Cu2ZnGeTe2S2 [P1] was studied in r2SCAN+rVV10, where its net magnetic moment μ equals 0.0 μB/atom.

LiCuAl2S4 [Pc] was studied in DFT (r2SCAN), where its net magnetic moment μ equals 0.0 μB/atom.

Within DFT (r2SCAN), WOsIr2 [Cmcm] is found to have a net magnetic moment μ of 0.0 μB/atom.

Hg26O25(O3) [C2] was studied in hybrid DFT (HSE06), where its net magnetic moment μ equals 0.0 μB/atom.

Within DFT (r2SCAN), Ti2Nb3N6 [P6_3/mcm] is found to have a net magnetic moment μ of 0.0 μB/atom.

Within hybrid DFT (HSE06), Ca3Cu4WO8 [C2/m] is found to have a net magnetic moment μ of 0.0 μB/atom.

CaInP12ON21 [P21/m] was studied in r2SCAN+rVV10, where its net magnetic moment μ equals 0.0 μB/atom.

Fe [Fmmm] was studied in DFT (r2SCAN), where its net magnetic moment μ equals 2.7 μB/atom. Experiment gives Fe (bcc, Im-3m) a saturation moment per atom of 2.2 μB (0 K).

Mo2GaN [P-6m2] was studied in DFT (r2SCAN), where its net magnetic moment μ equals 0.0 μB/atom.

Within hybrid DFT (HSE06), AgAuInGaO4 [P2/m] is found to have a net magnetic moment μ of 0.0 μB/atom.

Within r2SCAN+rVV10, rock-salt CaTe [Fm-3m] is found to have a net magnetic moment μ of 0.0 μB/atom.

Within DFT (r2SCAN), Co5Ga4As2 [R-3m] is found to have a net magnetic moment μ of 0.0 μB/atom.